First-principles data

interstitial H at the RhAl(110)/O-terminated α-quartz SiO$_{2}$(0001) interface (energetically preferred site, 1.25 nm² of interface per solute atom, 10:6 surface cells matched at 0°, mismatch strain of 0.9% and -1.1% taken up by SiO$_{2}$) was studied in r2SCAN (remark: an idealized interface, with no sites tried inside the SiO2; the partner has distorted), where its shortest H-Rh distance from the solute equals 1.72 Å, its Bader charge of the H solute equals -0.16 e and its Voronoi volume of the H solute equals 12.8 Å³.